Computed values

formula	symmetry	theory	net magnetization [μB per atom]
Hf3TeSe5	P31m	r²SCAN+D4	0.00